First-principles data

Formula  Symmetry  Method  Result
Zr5AgIn3 intermetallic  P63/mcm  r2SCAN  rigidity modulus 56 GPa; modulus of elasticity 141 GPa
AlN (aluminum nitride)  Pm-3n  G₀W₀@r2SCAN  computed minimum direct gap minus fundamental gap from G0W0, excluding exciton binding 0.00 eV
BaPtSi (barium platinum silicide)  P213  r2SCAN  mass per unit volume 8.04 g cm⁻³; energy above the convex hull of competing phases -170 meV atom⁻¹; cohesion energy 5.21 eV atom⁻¹; density of states at the Fermi level 0.21 per eV per atom
Be2GaAlAs2Te2  Pm  HSE06  computed band gap 1.99 eV